DFT results

We ran r²SCAN on TiNbFeCo in F-43m and found that its ε′(633 nm) is 8.6 and its imaginary dielectric function ε2(633 nm) is 26.
When AgLa₂Si in Amm2 is calculated with r²SCAN, the ε′(633 nm) is -0.25 and the imaginary dielectric function ε2(633 nm) is 18.